Simulation summary

At the r2SCAN level, monoclinic As3Mo2 (C2/m) shows a nearest neighbours (As–As) of 2.47 Å and a nearest neighbours (Mo–As) of 2.51 Å. According to r2SCAN, monoclinic Pd6Pt3Sn (P21/m) has a nearest neighbours (Pt–Sn) of 2.66 Å, a nearest neighbours (Pd–Sn) of 2.68 Å, a nearest neighbours (Pd–Pt) of 2.71 Å and a nearest neighbours (Pd–Pd) of 2.73 Å. According to r2SCAN, orthorhombic Au4Ge4La3 (Immm) has a nearest neighbours (Ge–Ge) of 2.55 Å, a nearest neighbours (Au–Ge) of 2.61 Å, a nearest neighbours (La–Au) of 3.19 Å and a nearest neighbours (La–Ge) of 3.20 Å. According to r2SCAN+rVV10, rhombohedral BrHSeZr (R3m) has a nearest neighbours (Zr–H) of 2.08 Å, a nearest neighbours (Zr–Se) of 2.70 Å and a nearest neighbours (H–Br) of 2.77 Å. According to r2SCAN, orthorhombic CuLaN4Zr2 (Cmcm) has a nearest neighbours (Cu–N) of 1.97 Å, a nearest neighbours (Zr–N) of 2.14 Å and a nearest neighbours (La–N) of 2.43 Å. According to r2SCAN, RbZn2(HPO4)(PO4) (P-1) has a nearest neighbours (H–O) of 1.00 Å, a nearest neighbours (P–O) of 1.52 Å, a nearest neighbours (Zn–O) of 1.90 Å and a nearest neighbours (Rb–O) of 2.84 Å. According to r2SCAN+U, Ba2CoF6 (I4/mmm) has a nearest neighbours (Co–F) of 1.96 Å and a nearest neighbours (Ba–F) of 2.60 Å. At the r2SCAN+rVV10 level, NiSe2I (C2/m) shows a nearest neighbours (Ni–Se) of 2.32 Å, a nearest neighbours (Se–Se) of 2.38 Å and a nearest neighbours (Ni–I) of 2.57 Å. At the r2SCAN+rVV10 level, triclinic Br2PtTe (P-1) shows a nearest neighbours (Pt–Br) of 2.56 Å, a nearest neighbours (Pt–Te) of 2.57 Å and a nearest neighbours (Te–Br) of 2.68 Å. At the r2SCAN level, orthorhombic Ca4NPSe (Cmcm) shows a nearest neighbours (Ca–N) of 2.31 Å, a nearest neighbours (Ca–P) of 2.89 Å and a nearest neighbours (Ca–Se) of 2.95 Å. According to r2SCAN+rVV10, triclinic Cl8H2KNb (P-1) has a nearest neighbours (H–Cl) of 1.30 Å, a nearest neighbours (Nb–Cl) of 2.35 Å and a nearest neighbours (K–Cl) of 3.20 Å. According to r2SCAN+rVV10, HgCdTe2 (Pbcn) has a nearest neighbours (Hg–Te) of 2.66 Å and a nearest neighbours (Cd–Te) of 2.86 Å. At the r2SCAN level, tetragonal Al2Os (I4/mmm) shows a nearest neighbours (Os–Al) of 2.60 Å. According to r2SCAN+rVV10, SnTeSe4 (P2/m) has a nearest neighbours (Sn–Se) of 2.72 Å and a nearest neighbours (Te–Se) of 2.80 Å. At the r2SCAN+rVV10 level, CdInSbTe (R3m) shows a nearest neighbours (Cd–Sb) of 2.79 Å, a nearest neighbours (In–Sb) of 2.81 Å and a nearest neighbours (Cd–Te) of 2.85 Å. At the r2SCAN level, trigonal Ga2LaRu2Y (P-3m1) shows a nearest neighbours (Ru–Ga) of 2.48 Å, a nearest neighbours (Y–Ga) of 3.05 Å and a nearest neighbours (La–Ru) of 3.24 Å. At the r2SCAN+rVV10 level, LuCl3 (R-3) shows a nearest neighbours (Lu–Cl) of 2.58 Å. At the r2SCAN level, monoclinic LaO24Y15 (C2) shows a nearest neighbours (Y–O) of 2.23 Å and a nearest neighbours (La–O) of 2.35 Å. According to r2SCAN, monoclinic Ba2O3Zn (C2/c) has a nearest neighbours (Zn–O) of 1.97 Å and a nearest neighbours (Ba–O) of 2.65 Å. According to r2SCAN+U, orthorhombic CaFe5O7 (Cmcm) has a nearest neighbours (Fe–O) of 1.89 Å and a nearest neighbours (Ca–O) of 2.27 Å. According to r2SCAN+rVV10, tetragonal AgGaTe2 (P-4m2) has a nearest neighbours (Ga–Te) of 2.65 Å and a nearest neighbours (Ag–Te) of 2.75 Å. According to r2SCAN+U, monoclinic O4VZr (P2/c) has a nearest neighbours (V–O) of 1.82 Å and a nearest neighbours (Zr–O) of 2.13 Å. At the r2SCAN level, orthorhombic Bi2O9SrTa2 (Aea2) shows a nearest neighbours (Ta–O) of 1.89 Å, a nearest neighbours (Bi–O) of 2.16 Å and a nearest neighbours (Sr–O) of 2.66 Å. At the r2SCAN level, CrSnO4 (Cmmm) shows a nearest neighbours (Cr–O) of 1.91 Å and a nearest neighbours (Sn–O) of 2.03 Å.